Simulation summary

1. ordered In₀.₆Al₀.₄P₀.₂Sb₀.₈ in R3m, (0001)-plane biaxial strain: +1%: r²SCAN+SOC energy relative to the unstrained cell 2.073 meV/atom, mean in-plane stress, positive in tension 1.059 GPa